{"compound": "AlZn2Y2 (100)", "space_group": "P4/mbm", "system": "6.9 Å thick film", "method": "r2SCAN+rVV10", "mean density of states in a window of roughly ±0.2 eV centred on EF [states/eV per atom]": 0.876}
{"compound": "Ga3In2NiY3 (10-10)", "space_group": "P-62m", "system": "18.4 Å thick film", "method": "DFT (r2SCAN)", "mean density of states in a window of roughly ±0.2 eV centred on EF [states/eV per atom]": 0.447}
{"compound": "Ru2WTi3 (110)", "space_group": "P4/mmm", "system": "4.3 Å thick film", "method": "MS0", "mean density of states in a window of roughly ±0.2 eV centred on EF [states/eV per atom]": 0.965}
{"compound": "Cu6NiPt", "space_group": "C2/m", "method": "DFT (r2SCAN)", "mean density of states in a window of roughly ±0.2 eV centred on EF [states/eV per atom]": 0.391}
{"compound": "Ga3NiY3Si2", "space_group": "P-62m", "method": "r2SCAN+rVV10", "mean density of states in a window of roughly ±0.2 eV centred on EF [states/eV per atom]": 0.452}
{"compound": "CoRh4 (110)", "space_group": "I4/m", "system": "4.2 Å thick film", "method": "DFT (PBEsol)", "mean density of states in a window of roughly ±0.2 eV centred on EF [states/eV per atom]": 2.054, "degree of spin polarisation around EF [%]": -6.14, "maximum spin magnetic moment on a single atom [μB]": 1.939}
{"compound": "Ga2Ti3N (001)", "space_group": "P4_132", "system": "8.5 Å thick film", "method": "DFT (PBEsol)", "mean density of states in a window of roughly ±0.2 eV centred on EF [states/eV per atom]": 0.754}
{"compound": "RhIr4Nb5 (101)", "space_group": "P4/mmm", "system": "8.4 Å thick film", "method": "DFT (r2SCAN)", "mean density of states in a window of roughly ±0.2 eV centred on EF [states/eV per atom]": 0.786}
{"compound": "Sn6Ru4Sc (100)", "space_group": "I-42m", "system": "10.2 Å thick film", "method": "DFT (PBEsol)", "mean density of states in a window of roughly ±0.2 eV centred on EF [states/eV per atom]": 0.648}
{"compound": "NiPd2Ge4 (11-20)", "space_group": "R-3m", "system": "5.8 Å thick film", "method": "DFT (PBEsol)", "remark": "doubtful", "mean density of states in a window of roughly ±0.2 eV centred on EF [states/eV per atom]": 0.461}
{"compound": "TiAg2", "space_group": "P6/mmm", "system": "(10-11) surface, 8.9 Å film", "method": "DFT (PBEsol)", "mean density of states in a window of roughly ±0.2 eV centred on EF [states/eV per atom]": 1.078}
{"compound": "InPd6La2 (10-11)", "space_group": "P-3m1", "system": "11.6 Å thick film", "method": "DFT (r2SCAN)", "mean density of states in a window of roughly ±0.2 eV centred on EF [states/eV per atom]": 0.307}